At the ωB97X-D3(BJ) level, the gas-phase addition MoO2(acac)2 + H2 → MoH(O)(acac)2(OH) (acac: acetylacetonate) shows a Mo Hirshfeld charge (product) of 0.84 e.

At the ωB97M-V/SMD//B3LYP-D4 level, aqueous Si-O scission with NH2O⁻ as the etching species (SiF3-OSi(OH)3 cluster for SiO2) (3 additional explicit water molecules, 1 M etchant, associative pathway, not the lowest path found) (remark: this method missed its lab check) shows an effective activation Gibbs energy at 25 °C (maximum rise above the lowest preceding minimum, reactants included) of 54.0 kJ mol⁻¹.

At the r²SCAN+rVV10 level, GeH4 adsorbed on dehydrated amorphous SiO2 with 1.4 free OH groups per nm² and strained, exposed Si atoms (1.45 nm² surface unit cell) (remark: not checked against measurements; one patch of a glass that a learned potential made; the slab has a lower form) shows a molecular adsorption energy, E(surface + molecule) − E(surface) − E(molecule) of -0.31 eV.

At the DLPNO-CCSD(T)/CBS//B3LYP-D4 plus ωB97M-V/SMD solvation with no outer waters level, the reaction [Cu(NO3)(H2O)3] + NO3⁻ ⇌ [Cu(NO3)2(H2O)2]⁻ + H2O in aqueous solution (ligand, in any protonation state: nitrate) (remark: the same calculation in ωB97M-V/SMD missed its lab check; the method's mean absolute error on like measurements is 9.5 log units) shows a log₁₀ K_bind (25 °C) of 0.1.

At the PBEsol on r²SCAN+rVV10 geometries level, a parallel-plate capacitor of wurtzite-type Al0.67Sc0.33N(0001) with both Al(111) plates grounded (8 cation planes thick, ordered alloy with zigzag chains of the rarer cation, fcc Al strained to fit the film, abrupt single-domain model, with 1/3 N removed and 1/3 O added for each outermost cation at its top interface, at the bottom electrode) (remark: the same calculation in r2SCAN+rVV10 missed its lab check; an electrode reconstructed; a band edge may be pinned at the Fermi level; includes any change in the interface's bonding) shows a Φ_n(P away from electrode) − Φ_n(P toward electrode) of -0.16 eV.

According to LAK on r²SCAN geometries, an In atom (bonded to 5 O; 3.89 Å from the defect) at interstitial H (charge -1; as H on metal; nearest metals Ga at 1.6 Å, Ga at 2.1 Å, Ga at 3.1 Å, In at 3.2 Å and In at 3.2 Å) in a-InGaZnO (In:Ga:Zn = 3:1:1) (remark: such values missed their lab check, which had only other elements; a learned potential made the glass; usually not the lowest form at this charge) has a quadrupole coupling constant C_Q of ¹¹⁵In of 177 MHz.

At the r²SCAN on r²SCAN+rVV10 geometries level, a surface N atom (bonded to 3 Si; 3.6 Å below the adsorbate-free surface's top heavy atom) beside intact adsorbed Sn(NMe2)4 on amorphous Si3N4 with areal densities of 4.3 × 10¹⁴ NH2/cm² and 4.3 × 10¹⁴ NH/cm² (areal coverage of 0.86 per square nanometer) (remark: one small patch, and a learned potential made the glass; the surface is metastable, as it has a lower form; partly dissociated, with a bond stretched by over 18%; a bond of the surface opens) shows a Bader effective charge of nitrogen in the ground state of -2.29 e and a final-state Bader charge of N, including the core-hole charge of -1.72 e.

At the rev-vdW-DF2 level, CHCHCHCHCHCC/Cu(111) shows a nearest-neighbour C_ads–Cu_surf distance of 1.97 angstrom and a largest C-C bond length inside the adsorbate of 1.41 angstrom.

According to a collision-limit estimate on CCSD(T)//PBE0-D3(BJ), the gas-phase reaction Mn(CF3)(CO)5 → Mn(CF3)(CO)4 + CO (remark: not checked against measurements) has an upper bound on log10(k∞/s⁻¹) at 200 °C of 0.8, an upper bound on log10(k∞/s⁻¹) at 300 °C of 3.7 and an upper bound on log10(k∞/s⁻¹) at 400 °C of 5.7.

According to CCSD(T)//ωB97X-D3(BJ), gaseous RuO2I (name: iododioxoruthenium) (remark: not checked against measurements) has a vertical ionization energy of 9.66 eV and an adiabatic electron affinity E_ea of 3.41 eV.

At the r2SCAN level, an O atom (bonded to 1 In and 2 Zn; 3.79 Å from the defect) at interstitial H (charge +1; as a hydroxyl; nearest metals In at 2.5 Å, Ga at 2.5 Å, Zn at 2.5 Å, In at 2.5 Å and In at 3.0 Å) in amorphous InGaZnO4 (remark: such values missed their lab check; a learned potential made the glass) shows a ¹⁷O QCC (C_Q) of 5.87 MHz and an electric field gradient asymmetry parameter of 0.65.

At the optB88-vdW//r²SCAN+rVV10 level, SiHCl3 adsorbed on Si0.5Ge0.5(100)-(2×1), with one Cl on each dimer atom (1.22 nm² cell) (remark: not checked against measurements; one random arrangement of the alloy) shows a molecular adsorption energy, E(surface + molecule) − E(surface) − E(molecule) of -0.37 eV.

At the r²SCAN+rVV10 level, orthorhombic Pca2_1 ZrO2:Si with Si on 6.25% of cation sites and the dopants put into adjacent cation planes in turn, the planes normal to the polar phase's c axis (stress-free Zr30Si2O64 supercell, uniform polarization switching with interchange of the polar and nonpolar layers) shows an average relative displacement of anions and cations on polarization reversal of 0.434 angstrom and an anion effective charge Z_eff averaged over its displacement of -1.97 e.

According to r²SCAN+rVV10, a Cl atom (in Cl3Si; bonded to Si) of reacted SiCl4 (split into Cl3Si (on Ru) and Cl (on Ru)) on Ru(0001) (clean surface) (areal coverage of 0.99 per square nanometer) (remark: other products may be lower) has a length of the Cl–Si bond of 2.06 angstrom and a vertical distance above the highest heavy atom of the adsorbate-free surface of 3.9 angstrom.

According to r²SCAN ΔSCF on HSE06 geometries, an O atom (bonded to 1 Si at 1.66 Å and 2 Hf at 2.18 to 2.26 Å; 2.1 Å from the defect's centre; 0.1 Å into the amorphous SiO2 from the interface) at an O vacancy (charge +2; 0.5 Å into the monoclinic HfO2 from the interface) in a stack of (001)-oriented monoclinic HfO2 on amorphous SiO2 (remark: atoms' shifts narrowly missed their lab check; one small model of the interface; atoms move off their sites) has a change in the same atom's O 1s binding energy on introducing the defect of 0.98 eV.

At the transition-state theory on r²SCAN-D4//PBE0-D3(BJ) with Lindemann falloff level, the gas-phase reaction Ta(N(CH3)2)5 → Ta(CH3NCH2)(N(CH3)2)3 + HN(CH3)2 (remark: the same calculation in ωB97M-V missed its lab check on main-group rates) shows a log10 of the first-order rate constant in s⁻¹ at 300 °C under 100 Pa of N2 of 1.9.